DFT results

1. ThSiO4 (P21/c): DFT (r2SCAN) high-frequency dielectric constant ε∞ 3.79, lowest Γ-point optical vibrational wavenumber 79 cm-1, wavenumber of the highest vibrational mode at the Brillouin zone center with TO–LO splitting 1057 cm-1
2. Bi2SiO5 (Cmc21): DFT (r2SCAN) calculated band gap 3.31 eV
3. Y2Ni12As7 (P-6), (21-31) surface, no spin: r2SCAN+rVV10 γ_surf 1.52 J m⁻²
4. Nd2CoC (Immm): DFT (r2SCAN) K0 52 GPa
5. CaAl2Si2-type BaMg2As2 (P-3m1): r2SCAN, without spin-orbit coupling, over all directions conduction-band effective mass 0.41 m₀
6. Zn2GeSe4 (I-42m), (001) face, slab: large: the study of adsorption in HSE06+D4 (starting from r2SCAN's structures) HSE06-D4 adsorption energy of CO -0.34 eV
7. ScFeCo2 (R-3m), (01-18) face: DFT (r2SCAN) electron work function 3.94 eV
8. α-MnMoO4: r2SCAN+U+rVV10 minimum eigenvalue of the hole effective-mass tensor 2.67 m₀, depth of the highest opposite-spin valence state below the valence band maximum 0.00 eV, splitting between the top two valence bands at the VBM 0.15 eV
9. Be8Si8BSb15 (C2): DFT (PBEsol) ρ_calc 4.81 g/cc, energy relative to the most stable decomposition products 158 meV atom⁻¹, D(EF) 0.18 per eV per atom
10. Hf4ON (P21/c), (11-1) face: DFT (r2SCAN) electron work function 3.52 eV
11. LaCu (Pnma): DFT (r2SCAN) root-mean-square band velocity at EF 3.21 10⁵ m/s, a-axis plasma frequency 2.85 eV, ωp,b 2.14 eV, plasma frequency along the c axis 2.34 eV
12. Pd4Ge (P-1), interstitial N: DFT (r2SCAN) binding energy (BE) of one additional N atom -2.01 eV, volume change on inserting one N atom 9.3 Å^3, change in total magnetic moment of the cell on adding one N atom 0.00 μ_B